Q: What does PBE+D3 give for InAlSb2 (space group Pmc21) (remark: doubtful: it includes the strain energy of another functional's geometry)?
A: The E$_{form}$ is -0.32 eV atom⁻¹.

Task: estimate the PBEsol result for AsNbSe$_4$ (space group Cmmm).
Answer: E$_{form}$ -0.24 eV atom⁻¹